DFT results

* 4-atom rhodium nucleus on the clean TiC(100) surface, prior to any reaction with the substrate: r2SCAN+rVV10 (remark: this method missed its lab check; rests on an intact structure that is metastable against reacting with the surface) energy of the heaped or upright form less the flat-lying form 1.33 eV
* a 3-atom Ir cluster on Mo(110), unreacted with the surface: DFT-PBEsol (remark: the same calculation in r2SCAN+rVV10 missed its lab check) energy of the heaped or upright form less the flat-lying form 3.29 eV
* 6-atom Mo nucleus on a substrate-free MoS₂ monolayer with one S vacancy for every 16 top S sites, prior to any reaction with the substrate: DFT-PBEsol (remark: the same calculation in r2SCAN+rVV10 missed its lab check; the flat form isn't level) energy of the heaped or upright form less the flat-lying form -0.98 eV
* a 6-atom In cluster on monolayer h-BN, unreacted with the surface: HSE06+D3(BJ)//r2SCAN+rVV10 (remark: the same calculation in r2SCAN+rVV10 missed its lab check) energy of the heaped or upright form less the flat-lying form -0.09 eV
* Rh_n cluster (n = 6) on a clean wurtzite ZnO(101̄0) slab, prior to any reaction with the substrate: DFT-PBEsol (remark: the same calculation in r2SCAN+rVV10 missed its lab check; rests on an intact structure that is metastable against reacting with the surface; the flat form isn't level) energy of the heaped or upright form less the flat-lying form -0.82 eV
* Sn_3 supported on bare W₂N(001) with the tetragonal β-Mo₂N structure, prior to any reaction with the substrate: DFT-PBEsol (remark: the same calculation in r2SCAN+rVV10 missed its lab check; the program warned about an electronic state; the surface is metastable, as it has a lower form) energy of the heaped or upright form less the flat-lying form 6.00 eV
* Au_5 on clean Si(100)-p(2×2) with buckled dimers, prior to any reaction with the substrate: DFT-PBEsol (remark: the same calculation in r2SCAN+rVV10 missed its lab check) energy of the heaped or upright form less the flat-lying form 1.21 eV
* 5-atom tantalum nucleus on the clean MgO(100) surface, prior to any reaction with the substrate: rev-vdW-DF2 (remark: the same calculation in r2SCAN+rVV10 missed its lab check; the program warned about an electronic state; the flat form isn't level) energy of the heaped or upright form less the flat-lying form -2.36 eV
* Ir2/Pt(111), prior to any reaction with the substrate: r2SCAN+rVV10 (remark: this method missed its lab check; the program warned about an electronic state) energy of the heaped or upright form less the flat-lying form 2.14 eV
* Al6/Ta(110), prior to any reaction with the substrate: r2SCAN+rVV10 (remark: this method missed its lab check) energy of the heaped or upright form less the flat-lying form 0.33 eV
* 6-atom iridium nucleus on the clean RuO₂(110) surface, prior to any reaction with the substrate: r2SCAN+rVV10 (remark: this method missed its lab check; the slab's magnetism may be an artefact) energy of the heaped or upright form less the flat-lying form 0.25 eV
* Ni_4 cluster on α-Al₂O₃(0001) hydroxylated with 15.3 bridging OH per nm², prior to any reaction with the substrate: r2SCAN+rVV10 (remark: this method missed its lab check; may include a change of the surface itself; the flat form isn't level) energy of the heaped or upright form less the flat-lying form -0.57 eV
* monolayer WS₂ with an adsorbed Al_5 cluster, prior to any reaction with the substrate: rev-vdW-DF2 (remark: the same calculation in r2SCAN+rVV10 missed its lab check; a larger cell may hold a lower, longer shape) energy of the heaped or upright form less the flat-lying form -0.02 eV
* a 6-atom Pd cluster on W(110), unreacted with the surface: RPBE (remark: the same calculation in r2SCAN+rVV10 missed its lab check) energy of the heaped or upright form less the flat-lying form 1.84 eV
* a 3-atom Ir cluster on TiN(111), with a full layer of O in the places of the next N, and H on one O in three, unreacted with the surface: RPBE (remark: the same calculation in r2SCAN+rVV10 missed its lab check; rests on an intact structure that is metastable against reacting with the surface; an idealized termination) energy of the heaped or upright form less the flat-lying form -0.92 eV
* Au_3 on Ru(0001)-(2×2)-O (0.25 ML, hcp sites), prior to any reaction with the substrate: DFT-PBEsol (remark: the same calculation in r2SCAN+rVV10 missed its lab check) energy of the heaped or upright form less the flat-lying form 0.50 eV